First-principles data

Calculations on Sn₂SrO₃ in Pcca with r²SCAN+rVV10 yield a net magnetic moment of 0.00 μB/atom. With r²SCANh, we obtain for Cu16Zn8Ge7SiS32 in P1 (no spin) a theoretical band gap of 1.51 eV. With r²SCAN, we obtain for the (303̄1) Au₄PtBa surface in P6̄m2 a surface energy of 0.93 J/m2. With r²SCAN+rVV10, we obtain for Ta₂Pb₂O₇ in Cmmm a volume of 12.8 Å³/atom. Calculations on fluorite-type MgF2 in Fm-3m with EOM-CCSD yield a mean energy of the F centre's absorption band by EOM-CCSD of 4.58 eV, a photon energy of the lowest part of the F centre's band by EOM-CCSD of 4.58 eV and a splitting of the F centre's band by EOM-CCSD of 0.00 eV. With r²SCAN+rVV10, we obtain for GeSb₃Te₆ in R3̄m a formation energy of -0.09 eV/atom. Calculations on the (100) Zn₂₄S₂₃ surface in Pm with r²SCAN yield a surface energy of 0.54 J/m2. Calculations on the (001) Rh₃InTe₂S₃ surface in P2₁2₁2₁ with r²SCAN+rVV10 (remark: may be polar) yield a surface energy of 1.01 J/m2. With RPBE, we obtain for the (120) NiFeTa₂Ge₂ surface in Pmn2₁ an adsorption energy of whole N2 in RPBE of -0.36 eV. With r²SCAN, we obtain for HgZn3P8 in Pc a net magnetic moment of 0.00 μB/atom. Calculations on the (202̄1) AlNiLa surface in P6̄2m (spin-paired calculation) with r²SCAN yield a surface energy of 1.14 J/m2. Calculations on CaGa2O4 in P21/m with r²SCAN yield a theoretical least direct gap of 4.17 eV.